DFT results

At the LDA on r2SCAN+rVV10 geometries level, the 180° (010) wall between ferroelectric domains of Pca21 orthorhombic Zr0.750Ti0.250O2 (opposite tetragonal pattern on the two sides, polar layers in registry, local Pbca structure, one random alloy configuration, 168-site supercell) (remark: not checked against measurements) shows a wall energy of -1 mJ/m².
According to r2SCAN+rVV10, the 180° domain wall on (100) in polar orthorhombic (Pca21) Hf0.5Zr0.5O2 (with the tetragonal pattern reversed and the polar layers in register, cations ordered in planes that alternate along c, at -1% biaxial strain across the polar axis) (remark: not checked against measurements; the cell's two walls differ; the functionals may have ended in unlike forms of the wall) has a wall energy of 219.6 mJ/m².
At the HSE06 on r2SCAN+rVV10 geometries level, the 180° (010) wall between ferroelectric domains of Pca21 orthorhombic HfO2 (with the tetragonal pattern reversed and the polar layers in register, which is locally Pbca) (remark: not checked against measurements) shows a wall energy of -20.8 mJ/m².
According to HSE06 on r2SCAN+rVV10 geometries, the 180° domain wall on (10-10) in wurtzite CdSe (the zigzag inversion boundary IDB*, at -3% biaxial strain across the polar axis) (remark: not checked against measurements; the cell's two walls may interact; the functionals may have ended in unlike forms of the wall) has a wall energy of 116.9 mJ/m².